Ni substituting for one Si atom in the outermost atomic layer of Si-terminated PtSi(011), cell edges b₀ < a₀ < c₀, Ni sits off the site in the optimized structure by rev-vdW-DF2 (remark: this method missed its lab check on pure metals) => E_f(Ni_Si) referenced to solid Si and FM bulk Ni 0.65 eV, E_seg (vs. equivalent site 5.1 Å deep, negative when this site is preferred) -0.31 eV
monoclinic IGZO (space group P2/m, no. 10), vacancy–Sn defect pair (Va_{O}–Sn_{Ga}), cation-ordered cell, O site with 2 Ga + 2 Zn neighbours and average bond length 1.99 Å, M = 1 μB at charge +2, M = 0 μB at charge +1 by HISS (remark: one charge is never the lowest (negative U); the pair isn't bound at some charges; this method missed its lab check) => (+2/+1) thermodynamic transition level above the valence band edge 1.63 eV, (+2/+1) thermodynamic transition level below the conduction band edge 2.42 eV
amorphous multicomponent oxide with In, Ga and Zn cations in a mole ratio of 2:1:2, O atom (bonded to 2 In and 2 Zn; 3.76 Å from the defect) at interstitial H (charge +1; as a hydroxyl; nearest metals Ga at 2.3 Å, Ga at 2.5 Å, Zn at 2.7 Å, Ga at 3.3 Å and In at 3.3 Å) by r²SCAN (remark: not checked against measurements; a learned potential made the glass; includes a lasting rearrangement of the glass; without the cell's charged background, about 0.2 eV higher per unit of positive charge; with the core hole its sign may differ) => initial-state O 1s core-level binding energy shift relative to the O average in the defect-free film 0.15 eV, initial-state oxygen 1s core-electron binding energy minus that of the same atom without the defect 0.11 eV
Si dangling bond backed by two O and one Si near the SiO2/Si(110) interface, 1.4 Å into the amorphous SiO2 from interface 1, total charge 0, reaction: Si-H + H′2 → Si-H′ + HH′ by r²SCAN (remark: one path at one site in one model; the same calculation in HSE06 missed its lab check) => Ea,fwd 1.93 eV, activation energy for the reverse reaction, Ea,r 2.37 eV, EFS − EIS -0.44 eV